Calculated properties

V2Pt3Se5Te5 [P1], neutral Pt interstitial, 30-atom cell, from the pure elements
functional: rVV10
E_form: 0.8 eV

ringwoodite (Mg2SiO4), Sn_Mg defect, 1 in 16
functional: hybrid DFT (HSE06)
substitution energy: 6.9 eV

Sc3HfPd4 [R-3m]
functional: DFT (PBEsol)
near-Fermi-level density of states (DOS, window half-width ≈ 0.4 eV): 0.773 states/eV per atom

K2CdAsH [P21/m], Ga_Cd defect, 1 in 8
functional: hybrid DFT (HSE06)
calculated energy gap between occupied and unoccupied states: 0.000 eV